crystal; symmetry; functional; result
trigonal Cu₃PtNi₂; #156; DFT-PBEsol; "density of states within about 0.2 eV of the Fermi energy 0.934 states/eV per atom; electron spin polarization in an energy window around E_F -54.87 %; Voigt–Reuss–Hill shear modulus 82.59 GPa; E_VRH 218.5 GPa; stiffness matrix element C11 361.7 GPa; stiffness matrix element C12 146.1 GPa"
SrCaO4; P2/c; DFT-PBEsol; "directionally averaged hole effective mass (harmonic mean) 1.482 m_0; Voigt–Reuss–Hill shear modulus 40.06 GPa; E_VRH 104.0 GPa; maximum phonon frequency at Γ (simulation cell) 886.2 cm-1; energy relative to the composition-weighted average of SrO₂ and CaO₂ in their C2/c forms 12.21 meV/atom; VRH Poisson's ratio 0.298"